First-principles data

Compound & Space group & Theory & Result \\
\hline
PtHf2S5 & P-3m1 & PET-MAD, harmonic, on a structure that the potential relaxed and DFT didn't & lowest zone-center optical phonon frequency (MLIP, imaginary shown as negative) -7 cm^-1; maximum phonon frequency at Γ from a machine-learned interatomic potential (no NAC) 327 cm^-1; lowest phonon frequency at cell-doubling wavevectors from a machine-learning potential (negative if imaginary) -6 cm^-1; maximum phonon frequency (machine-learning potential) 337 cm^-1 \\
CaB2TeO6 & P21/c & PET-MAD, harmonic, on a structure that the potential relaxed and DFT didn't & lowest zone-center optical phonon frequency (MLIP, imaginary shown as negative) 52 cm^-1; maximum phonon frequency at Γ from a machine-learned interatomic potential (no NAC) 1399 cm^-1; lowest phonon frequency at cell-doubling wavevectors from a machine-learning potential (negative if imaginary) 30 cm^-1; MLIP minimum phonon frequency ω$_{min}$ (negative if imaginary, otherwise 0) 0 cm^-1; maximum phonon frequency (machine-learning potential) 1401 cm^-1; average phonon frequency from a machine-learning interatomic potential 507 cm^-1 \\
FeGaB & P$\bar{6}$m2, #187 & PET-OMat, harmonic, on a structure that the potential relaxed and DFT didn't & lowest zone-center optical phonon frequency (MLIP, imaginary shown as negative) 69 cm^-1; maximum phonon frequency at Γ from a machine-learned interatomic potential (no NAC) 965 cm^-1; lowest phonon frequency at cell-doubling wavevectors from a machine-learning potential (negative if imaginary) 33 cm^-1; MLIP minimum phonon frequency ω$_{min}$ (negative if imaginary, otherwise 0) 0 cm^-1; maximum phonon frequency (machine-learning potential) 1019 cm^-1; average phonon frequency from a machine-learning interatomic potential 331 cm^-1 \\
NbSe & Pmc2$_{1}$, #26 & PET-MAD, harmonic, on a structure that the potential relaxed and DFT didn't & lowest zone-center optical phonon frequency (MLIP, imaginary shown as negative) 83 cm^-1; maximum phonon frequency at Γ from a machine-learned interatomic potential (no NAC) 280 cm^-1; lowest phonon frequency at cell-doubling wavevectors from a machine-learning potential (negative if imaginary) 6 cm^-1; MLIP minimum phonon frequency ω$_{min}$ (negative if imaginary, otherwise 0) 0 cm^-1; maximum phonon frequency (machine-learning potential) 280 cm^-1; average phonon frequency from a machine-learning interatomic potential 171 cm^-1 \\
Zn$_{2}$AuSbO$_{6}$ & Pbam, #55 & PET-MAD, harmonic, on a structure that the potential relaxed and DFT didn't & lowest zone-center optical phonon frequency (MLIP, imaginary shown as negative) 22 cm^-1; maximum phonon frequency at Γ from a machine-learned interatomic potential (no NAC) 739 cm^-1; lowest phonon frequency at cell-doubling wavevectors from a machine-learning potential (negative if imaginary) 25 cm^-1; MLIP minimum phonon frequency ω$_{min}$ (negative if imaginary, otherwise 0) 0 cm^-1; maximum phonon frequency (machine-learning potential) 743 cm^-1; average phonon frequency from a machine-learning interatomic potential 349 cm^-1 \\
Cu$_{2}$HfO$_{4}$ & I4$_{1}$/a, #88 & PET-OMat, harmonic, on a structure that the potential relaxed and DFT didn't & lowest zone-center optical phonon frequency (MLIP, imaginary shown as negative) 125 cm^-1; maximum phonon frequency at Γ from a machine-learned interatomic potential (no NAC) 623 cm^-1; lowest phonon frequency at cell-doubling wavevectors from a machine-learning potential (negative if imaginary) 74 cm^-1; MLIP minimum phonon frequency ω$_{min}$ (negative if imaginary, otherwise 0) 0 cm^-1; maximum phonon frequency (machine-learning potential) 623 cm^-1; average phonon frequency from a machine-learning interatomic potential 321 cm^-1 \\
Na$_{4}$WSe$_{4}$S & P2$_{1}$, #4 & PET-OMat, harmonic, on a structure that the potential relaxed and DFT didn't & lowest zone-center optical phonon frequency (MLIP, imaginary shown as negative) -20 cm^-1; maximum phonon frequency at Γ from a machine-learned interatomic potential (no NAC) 456 cm^-1; lowest phonon frequency at cell-doubling wavevectors from a machine-learning potential (negative if imaginary) -18 cm^-1; MLIP minimum phonon frequency ω$_{min}$ (negative if imaginary, otherwise 0) -20 cm^-1; maximum phonon frequency (machine-learning potential) 459 cm^-1 \\
PdAs$_{2}$S$_{4}$ & P2$_{1}$/c, #14 & PET-MAD, harmonic, on a structure that the potential relaxed and DFT didn't & lowest zone-center optical phonon frequency (MLIP, imaginary shown as negative) 48 cm^-1; maximum phonon frequency at Γ from a machine-learned interatomic potential (no NAC) 377 cm^-1; lowest phonon frequency at cell-doubling wavevectors from a machine-learning potential (negative if imaginary) 15 cm^-1; MLIP minimum phonon frequency ω$_{min}$ (negative if imaginary, otherwise 0) 0 cm^-1; maximum phonon frequency (machine-learning potential) 377 cm^-1; average phonon frequency from a machine-learning interatomic potential 210 cm^-1 \\
La$_{3}$As$_{4}$ & P$\bar{1}$, #2 & PET-MAD, harmonic, on a structure that the potential relaxed and DFT didn't & lowest zone-center optical phonon frequency (MLIP, imaginary shown as negative) 13 cm^-1; maximum phonon frequency at Γ from a machine-learned interatomic potential (no NAC) 270 cm^-1; lowest phonon frequency at cell-doubling wavevectors from a machine-learning potential (negative if imaginary) -26 cm^-1; MLIP minimum phonon frequency ω$_{min}$ (negative if imaginary, otherwise 0) -26 cm^-1; maximum phonon frequency (machine-learning potential) 271 cm^-1 \\
La2Fe3Sn5 & Pmmm & PET-OMat, harmonic, on a structure that the potential relaxed and DFT didn't & lowest zone-center optical phonon frequency (MLIP, imaginary shown as negative) 30 cm^-1; maximum phonon frequency at Γ from a machine-learned interatomic potential (no NAC) 256 cm^-1; lowest phonon frequency at cell-doubling wavevectors from a machine-learning potential (negative if imaginary) -54 cm^-1; MLIP minimum phonon frequency ω$_{min}$ (negative if imaginary, otherwise 0) -54 cm^-1; maximum phonon frequency (machine-learning potential) 275 cm^-1 \\
YBiIrSe$_{5}$ & P2$_{1}$/m, #11 & PET-MAD, harmonic, on a structure that the potential relaxed and DFT didn't & lowest zone-center optical phonon frequency (MLIP, imaginary shown as negative) 5 cm^-1; maximum phonon frequency at Γ from a machine-learned interatomic potential (no NAC) 271 cm^-1; lowest phonon frequency at cell-doubling wavevectors from a machine-learning potential (negative if imaginary) 2 cm^-1; MLIP minimum phonon frequency ω$_{min}$ (negative if imaginary, otherwise 0) 0 cm^-1; maximum phonon frequency (machine-learning potential) 271 cm^-1; average phonon frequency from a machine-learning interatomic potential 135 cm^-1 \\
NiHf2O6 & P321 & PET-MAD, harmonic, on a structure that the potential relaxed and DFT didn't & lowest zone-center optical phonon frequency (MLIP, imaginary shown as negative) 81 cm^-1; maximum phonon frequency at Γ from a machine-learned interatomic potential (no NAC) 761 cm^-1; lowest phonon frequency at cell-doubling wavevectors from a machine-learning potential (negative if imaginary) 55 cm^-1; MLIP minimum phonon frequency ω$_{min}$ (negative if imaginary, otherwise 0) 0 cm^-1; maximum phonon frequency (machine-learning potential) 783 cm^-1; average phonon frequency from a machine-learning interatomic potential 380 cm^-1 \\